Computed values

Within GGA-PBEsol, a nanosheet of indium(II) selenide (InSe) (+0.8% uniaxial strain along the shortest lattice vector) is found to have an E_vac − E_CBM of 4.4 eV. A sheet of GeBiSbTe4 (+1.2% biaxial strain in its plane) was studied in GGA-PBEsol (remark: doubtful), where its E_vac − E_CBM equals 5.0 eV. Within LDA, a nanosheet of cadmium diiodide (CdI2) is found to have an E_vac − E_CBM of 4.0 eV. Within WC, a nanosheet of CdSn5O6 (biaxial in-plane strain ε = +1.6%) (remark: doubtful) is found to have an E_vac − E_CBM of 3.0 eV. Within r²SCAN, a sheet of W2S2SeTe (remark: doubtful) is found to have an E_vac − E_CBM of 4.1 eV. Within WC, a nanosheet of ordered SnS0.5Se0.5 (biaxial in-plane strain ε = +1.5%) is found to have an E_vac − E_CBM of 3.5 eV. A nanosheet of ordered SnSe0.5Te0.5 (biaxial in-plane strain ε = -1.2%) was studied in r²SCAN-L, where its E_vac − E_CBM equals 3.4 eV. Within r²SCAN, a sheet of Sn4Se3Te (+1.5% biaxial strain in its plane) is found to have an E_vac − E_CBM of 3.3 eV. Within r²SCAN, a nanosheet of WMoS3Se (remark: doubtful) is found to have an E_vac − E_CBM of 4.4 eV. A nanosheet of stannic sulfide (SnS2) (biaxial in-plane strain ε = +2%) was studied in LDA, where its E_vac − E_CBM equals 5.5 eV. Within LDA, a nanosheet of zirconium triselenide (ZrSe3) (biaxial in-plane strain ε = +4.8%) is found to have an E_vac − E_CBM of 5.0 eV. Within rev-vdW-DF2, a nanosheet of WMo2S6 (biaxial in-plane strain ε = +1.5%) is found to have an E_vac − E_CBM of 4.6 eV. A sheet of TiS2 was studied in r²SCAN, where its E_vac − E_CBM equals 5.7 eV. A nanosheet of ScSbSe3 (biaxial in-plane strain ε = -0.8%) was studied in HSE (remark: doubtful), where its E_vac − E_CBM equals 4.9 eV. A nanosheet of Bi2O2ClBr was studied in GGA-PBEsol (remark: doubtful), where its E_vac − E_CBM equals 4.8 eV.